First-principles data

compound  system  method  remark  core-level O 1s binding-energy shift (relative to its element's mean in the defect-free film) [eV]
In-Ga-Zn oxide (amorphous, 1:4:1 metal atomic ratio)  O atom (of a hydroxyl; neighbours Ga at 1.89 Å (which has 4 O), In at 2.35 Å (6 O), Zn at 2.38 Å (5 O); H at 0.970 Å; 0.97 Å from the defect) at interstitial H (charge +1; as a hydroxyl; nearest metals Ga at 2.4 Å, In at 2.7 Å, Ga at 3.0 Å, Zn at 3.1 Å and Ga at 3.4 Å)  HSE06 ΔSCF on r2SCAN geometries  a learned potential made the glass; without the cell's charged background, about 0.2 eV higher per unit of positive charge  1.37
a-InZnO (In:Zn = 5:1)  O atom (neighbours Zn at 2.02 Å (which has 5 O), In at 2.14 Å (6 O), In at 2.24 Å (5 O), In at 2.29 Å (5 O)), undefected host, quenched structure no. 4  HSE06 ΔSCF on r2SCAN geometries  not checked against measurements; a learned potential made the glass  0.38
In-Ga-Zn oxide (amorphous, 2:1:3 metal atomic ratio)  O atom (neighbours Zn at 1.96 Å (which has 4 O), Ga at 1.99 Å (5 O), Zn at 2.03 Å (4 O), Zn at 2.06 Å (4 O); 3.7 Å from the defect) at interstitial H (charge -1; as H on metal; nearest metals Zn at 1.7 Å, Zn at 1.7 Å, Zn at 2.6 Å, Zn at 2.7 Å and Zn at 3.0 Å)  HSE06 ΔSCF on r2SCAN geometries  not checked against measurements; a learned potential made the glass; usually not the lowest form at this charge; includes a lasting rearrangement of the glass; without the cell's charged background, about 0.2 eV higher per unit of positive charge  -0.11
amorphous In-Ga-Zn oxide (In:Ga:Zn = 4:1:1)  O atom (neighbours Ga at 1.86 Å (which has 3 O), In at 2.01 Å (4 O), In at 2.15 Å (5 O); 2.48 Å from the defect) at an O vacancy holding one H (charge +1; as H on metal; the missing O was bonded to 2 In, 1 Ga and 1 Zn; nearest metals Ga at 1.9 Å, In at 2.3 Å, Zn at 2.5 Å, In at 2.7 Å and In at 3.9 Å)  r2SCAN ΔSCF  not checked against measurements; a learned potential made the glass; without the cell's charged background, about 0.2 eV higher per unit of positive charge  0.51